[r2SCAN+rVV10] clean GaAs(001)-c(4×4)β, strained by −3.0% in its plane, neutral Si atom on Ga's site, lateral cell area of 1.20 nm²: mean Si–host bond length with Si two atomic layers below the topmost layer = 2.36 Å, average Si bond length to host neighbours, 5th atomic layer = 2.36 Å, mean length of the Si atom's bonds to the host (in the seventh atomic layer) = 2.36 Å, mean Si–host bond length in the ninth atomic layer = 2.37 Å